Calculated properties

TaMoSTe3 in P3m1, bismuth substituting for tellurium (site 3 of 3), 16.7% Bi-doped by rev-vdW-DF2 (remark: doubtful: the average over energy may be far from the value at the Fermi level itself, and can even change the other way) => density of states within about 0.4 eV of the Fermi level 0.624 states/eV per atom
In2B2AsP3 in Pm, zinc substituting for indium (next to 1 As and 3 P), 1/8 substitution by DFT-PBEsol => lattice constant a 6.307 Å, lattice constant b 3.638 Å, lattice constant c 6.634 Å, mean distance from the doped site to its 4 nearest neighbours 2.307 Å, change in volume per atom -2.612 %
Fe3Al in Fm-3m, Zn substituting for Al, 1 in 8 by DFT-PBEsol (remark: doubtful: the average over energy may be far from the value at the Fermi level itself, and can even change the other way) => density of states within about 0.4 eV of the Fermi level 1.049 states/eV per atom, spin polarisation near the Fermi level -21.72 %
Ta2WNbMo2C3N3 in Cm by DFT-PBEsol => energy of formation -0.6 eV/atom